Calculated properties

* Mo occupying an interfacial Si site in the coincidence-matched Si-terminated CoSi2(111)/N-terminated WC-type TaN(0001) heterostructure, Si replaced by a solute atom 0.4 Å from the interface, coverage one solute per 0.86 nm², 7 and 12 surface cells matched, relative rotation 10.9°, TaN strained -2.2% and -2.2%: r2SCAN (remark: not checked against measurements; an idealized interface, with no sites tried inside the TaN; a lower structure may exist; the clean interface may be only metastable; the solute relaxes over 1 Å off that site) energy of the segregated solute minus that of the solute on a substitutional site in bulk CoSi2 -0.49 eV
* Rh growth on Rh(211) by thermal ALD with alternating Rh(cod)(acac) and NH3 exposures, doses: 10 Pa for 2 s then 100 Pa for 10 s, with 5 s purges, acac: acetylacetonate, cod: 1,5-cyclooctadiene: a mean-field microkinetic model on rev-vdW-DF2 (worse than guessing on published processes) (remark: this model missed its lab check; every site acts as a step edge in the model; the precursor already loosens a ligand as it lands; the model has no sink for the precursor's carbon, so any that stays limits growth; rests on which adsorbates are assumed to crowd each other; the precursor may go on decomposing, so the real window may end far lower; the film may be impure) minimum ALD-window substrate temperature (50–400 °C scanned) 350 °C
* amorphous phase of In-Ga-Zn-O with 2:3:1 cation stoichiometry, In atom (bonded to 5 O; to 4 O without the defect; 2.72 Å from the defect) at interstitial H (charge -1; as a hydroxyl; nearest metals Ga at 2.5 Å, In at 2.6 Å, In at 2.7 Å, In at 3.0 Å and In at 3.2 Å): LAK on r²SCAN geometries (remark: such values missed their lab check, which had only other elements; a learned potential made the glass; it may ionize in a larger cell; metals trap two of the electrons, and in HSE06 such forms are almost never as stable as charge +1) nuclear quadrupole interaction constant C_Q(¹¹⁵In) -230 MHz
* N2 adsorbed on fluorinated rutile TiO2(110), with 5.2 terminal F and 5.2 bridging F per nm², coverage 0.87 per nm², intact: r²SCAN+rVV10 (remark: the surface is metastable, as it has a lower form) surface deformation energy 0.00 eV, ΔE_def of the adsorbate 0.00 eV, adsorbate-surface interaction energy E_int at the adsorbed geometry -0.12 eV, dispersion component of the adsorption energy from the nonlocal correlation functional -0.08 eV, ΔZPVE upon adsorption 0.01 eV, highest harmonic wavenumber of the adsorbate 2430 cm-1
* clean adatom-covered Si(111)-(2×2) surface, reaction P(SiH3)3(g) → P(SiH3)2* + SiH3* (dissociative adsorption; P(SiH3)2 goes to the Si adatom and SiH3 to the Si rest atom) at an adatom and the nearest rest atom (bare Si and bare Si), periodic surface cell, 1.54 nm²: HSE06-D3(BJ)//r²SCAN+rVV10 (remark: not checked against measurements; its electronic state is in doubt; the surface has already gained unpaired spins) adsorption energy prior to reaction, negative for binding -1.48 eV
* gaseous Nb(SiMe3)F4, name: tetrafluoro(trimethylsilyl)niobium: ωB97X-D3(BJ) Nb–Si interatomic distance 2.608 Å, shortest distance from the central niobium atom to a ligand fluorine atom 1.854 Å, longest Nb–F distance from the central atom to a ligand 1.877 Å, smallest F–Nb–F bond angle 93 deg, θ_max(F–Nb–F) 163 deg, smallest F–Nb–Si valence angle 79 deg
* first transition state in the aqueous cleavage of the Al-O bond of Al(OH)2(H2O)-OAl(OH)2(H2O) (a cluster model of Al2O3) by acetic acid, 3 further explicit waters, etchant at 1 mol/L, a path on which the metal first binds the new group; at this point: Al-O forms: B3LYP-D4/C-PCM Al(central)–O(leaving) bond length 1.812 Å, abs(ν_imag) 75 cm-1, forming Al–O bond distance 2.550 Å, forming bond–leaving group bond angle 80 deg
* reaction Mo(PhEt)2(g) + 8 HCOOH(g) → Mo(s) + PhEt(g) + 16 CO(g) + 13 H2(g), PhEt: ethylbenzene: optB88-vdW//rev-vdW-DF2 (remark: this method missed its lab check, putting depositions too far uphill) reaction energy from total electronic energies 18.01 eV, reaction Gibbs energy at 200 °C with all gaseous species at partial pressures of 1 bar 0.46 eV, reaction Gibbs energy at 300 °C with all gaseous species at partial pressures of 1 bar -2.49 eV, reaction Gibbs energy at 400 °C with all gaseous species at partial pressures of 1 bar -5.45 eV
* zinc-blende SiGe [F-43m], P on Ge's site next to interstitial F, an ordered alloy, charge 0, C3v symmetry: r2SCAN d(F–Si) at the defect (64-atom host supercell, 1 k-point) 1.763 Å, average distance between the defect P and its 3 neighbouring Si atoms in a supercell of 64 lattice sites sampled at a single k-point 2.342 Å, total spin magnetic moment 0 μ_B
* amorphous phase of In-Ga-Zn-O with 1:2:1 cation stoichiometry, Zn atom (bonded to 4 O; 2.62 Å from the defect) at interstitial H (charge +1; as a hydroxyl; nearest metals Zn at 2.2 Å, Zn at 2.6 Å, Ga at 2.7 Å, Ga at 2.8 Å and In at 2.9 Å): LAK on r²SCAN geometries (remark: such values missed their lab check; a learned potential made the glass) C_Q (e²qQ/h) of ⁶⁷Zn -24.6 MHz
* RhCl3 + GeH3 → RhCl2 + GeH3Cl (abstraction, gas phase): ωB97X-D3(BJ) (remark: a ground state's spin is unsure) ΔS_rxn at 298 K and 1 bar -8.6 J/(mol K), ZPE contribution to the enthalpy of reaction 7.9 kJ mol⁻¹
* carbon vacancy close to the interface between a SiO2 overlayer and 4H-SiC(1-100), on the 4H-SiC side, 2.1 Å from interface 2, site with 4 Si nearest neighbors: HSE06 (remark: one site in one model; the defect moves or rebonds away from this site; this method missed its lab check) U_eff = E(q+1) + E(q−1) − 2E(q) at q = +1 0.55 eV, U_eff = E(q+1) + E(q−1) − 2E(q) at q = 0 0.41 eV
* Sc-O bond breaking by aqueous H2O2 in the Sc(OH)2(H2O)-OSi(OH)3 cluster model of Sc silicate without splitting the etchant's O-O bond, pathway with the entering group first bound to the metal, at 1 M etchant with 3 more explicit waters: ωB97M-V/SMD//B3LYP-D4 (remark: this method missed its lab check; includes the metal's uptake of water; the metal may hold too few waters; forms with a further bridge, which can be much lower, were left out) Gibbs free energy at 25 °C of the 3rd intermediate (bond uncleaved, newly coordinated non-aqua ligand on the metal) minus that of the isolated reactants -25.0 kJ mol⁻¹, Gibbs free energy of the fourth transition state (Sc-O bond cleavage) relative to the separated reactants at 25 °C -11.5 kJ mol⁻¹, G(product complex) − G(separated reactants) at 25 °C -39.0 kJ mol⁻¹
* NbN [P-6m2], oxygen hopping between interstitial positions, along [001], the fastest diffusion direction, p(H2O) = p(H2) = 1 bar, assuming a dilute solution and no compound formation: r²SCAN+rVV10 + harmonic transition-state theory on rescaled r²SCAN geometries and vibrations (remark: not checked against measurements; a lower path may have been missed) log₁₀ of the permeability Φ (atoms m⁻¹ s⁻¹) at 100 °C -57.8, log₁₀ of the permeability Φ (atoms m⁻¹ s⁻¹) at 400 °C -23.0, log₁₀ of the permeability Φ (atoms m⁻¹ s⁻¹) at 800 °C -6.8
* diffusion of the Si self-interstitial along the Σ3 (112)[1-10] symmetric tilt grain boundary in fluorite CoSi2: PBEsol (remark: not checked against measurements; the defect's lowest form includes an antisite, and might come apart) segregation energy referenced to the identical defect in bulk CoSi2 (negative values favor segregation) -0.09 eV
* amorphous phase of In-Ga-Zn-O with 5:1:6 cation stoichiometry, 6 Ga atoms, no defects, quench #6: LAK on r²SCAN geometries (remark: such values missed their lab check; a learned potential made the glass) average magnitude of the ⁷¹Ga quadrupole coupling constant C_Q over all Ga atoms 17.1 MHz, ⁷¹Ga QCC C_Q (mean magnitude over the 5 atoms with oxygen coordination number 4) 17.1 MHz